Computed values

Calculations on SnPbO₃ in #38 with DFT-PBEsol (remark: doubtful) yield a hole mass (harmonic mean over directions) of 0.989 m_e.
Calculations on Mg₃Be₃Zn₂S₈ in #12 with DFT (r2SCAN) yield a hole mass (harmonic mean over directions) of 0.734 m_e.